formula & symmetry & case & method & density of states within about 0.2 eV of the Fermi level [states/eV per atom] \\
\hline
Co2MgNb & P4/mmm, #123 & constrained to the MgNbPt2 lattice & HSE06 & 0.370 \\